Calculations on BaYF5 (P2_1/m) with r2SCAN shifted to the HSE06 gap yield a refractive index nb at 589 nm of 1.51, a RI at 589 nm (vibration direction 5° from a) of 1.51 and a refractive index (589 nm, nearly ⊥ ab plane) of 1.53.
With r2SCAN+rVV10 shifted to the HSE06 gap, we obtain for SrAgTeI (R-3m) an index of refraction at 589 nm for light polarized perpendicular to the c-axis of 2.55 and a refractive index along the c axis at 589 nm of 2.48.
Calculations on KLuSiS4 (P2_1) with r2SCAN shifted to the HSE06 gap yield a refractive index (589 nm, nearly ⊥ ab plane) of 2.15, a refractive index nb at 589 nm of 2.20 and a RI at 589 nm (vibration direction 3° from a) of 2.26.
With r2SCAN+U shifted to the HSE06 gap, we obtain for V4O7F5 (P1) a RI at 589 nm (vibration direction 43° from a) of 1.75, a principal refractive index at 589 nm (axis inclined 32° to c) of 2.27 and a 589 nm refractive index along an indicatrix axis inclined at 52° to b of 2.49.
Calculations on CuSnBr3 (C2/m) with r2SCAN+rVV10 shifted to the HSE06 gap yield a RI at 589 nm (vibration direction 17° from a) of 2.21, a refractive index nb at 589 nm of 2.34 and a principal refractive index at 589 nm (axis inclined 24° to c) of 2.42.
Calculations on ErNiNpO6 (P-31c) with r2SCAN+U shifted to the HSE06 gap yield an index of refraction at 589 nm for light polarized perpendicular to the c-axis of 2.39 and a refractive index along the c axis at 589 nm of 2.23.
Calculations on tetragonal strontium tin oxide with r2SCAN shifted to the HSE06 gap yield an index of refraction at 589 nm for light polarized perpendicular to the c-axis of 1.95 and a refractive index along the c axis at 589 nm of 1.96.
Calculations on Li2PbGeBr6 (R3) with r2SCAN shifted to the HSE06 gap+SOC yield an index of refraction at 589 nm for light polarized perpendicular to the c-axis of 2.30 and a refractive index along the c axis at 589 nm of 2.27.
With r2SCAN shifted to the HSE06 gap, we obtain for BiCuOS (bismuth copper oxysulfide) (C222_1) a refractive index na at 589 nm of 3.11, a refractive index nb at 589 nm of 2.94 and a refractive index along the c axis at 589 nm of 3.05.
With r2SCAN+U+rVV10 shifted to the HSE06 gap, we obtain for WF5 (tungsten(V) fluoride) (C2/c) a refractive index along the c axis at 589 nm of 1.66, a refractive index nb at 589 nm of 1.73 and a refractive index at 589 nm normal to the bc plane of 1.80.
Calculations on K2MgPd2O6 (C2/m) with r2SCAN shifted to the HSE06 gap yield a RI (λ = 589 nm, ⊥ ab plane) of 2.10, a refractive index na at 589 nm of 2.47 and a refractive index nb at 589 nm of 2.48.
With r2SCAN shifted to the HSE06 gap, we obtain for NaAuF6 (R-3) an index of refraction at 589 nm for light polarized perpendicular to the c-axis of 1.70 and a refractive index along the c axis at 589 nm of 1.72.